Calculated properties

| Formula | Case | Functional | Remark | Reaction energy from isolated reactants to isolated products [eV] |
|---|---|---|---|---|
| dangling bond of N3≡Ga• type near the Si₃N₄ interface with both polar faces of Al₀.₂₅Ga₀.₇₅N | 0.6 Å into the Al0.25Ga0.75N from interface 1, the metal face, (0001), of Al0.25Ga0.75N against Si3N4, total charge 0, reaction: among the atoms of Ga• + HF, a step that breaks Al-H and N-H and forms H-H | r2SCAN | one path at one site in one model; a carrier stays in the bands, so the reacting atoms have another charge; not checked against measurements | -0.34 |